Task: estimate the HISS result for C on O's site next to a vacancy of O in alpha-quartz SiO2 (P3221) (net spin 1 μB at charge +1 and 2 μB at charge 0) (remark: the spin is unsure; a lower electronic state was found; the carrier changes its orbital on the way; from an extrapolated curve; such barriers missed their lab check, and real ones can be far lower).
Answer: classical capture barrier from the configuration-coordinate curves (hole capture at charge 0) 0.78 eV